Simulation summary

crystal & case & functional & remark & log10 of the forward rate constant in s⁻¹ at 200 °C & log10 of the forward rate constant in s⁻¹ at 300 °C & log10 of the forward rate constant in s⁻¹ at 400 °C & log10(reaction probability per collision from the gas) at 300 °C, site blocking by the layer ignored \\
\hline
SiCl2SiCl3–Cl bond-breaking step Si2Cl6* → SiCl2SiCl3* + Cl* on Si-terminated NiSi2(111) with 5.2 CO nm⁻² preadsorbed & surface cell area 1.15 nm² & harmonic transition-state theory on optB88-vdW//rev-vdW-DF2 & the same calculation in rev-vdW-DF2 missed its lab check on clean surfaces' barriers; the surface itself rearranges; may be too fast, as any rise to the separated fragments isn't counted & 2.6 & 4.2 & 5.3 & -5.8 \\